monoclinic AgAu2Zn6 (C2/m, #12)
functional: r²SCAN
CIELAB lightness: 91
redness (a*): 0.00
b*: 11
CIE 1976 a,b chroma: 11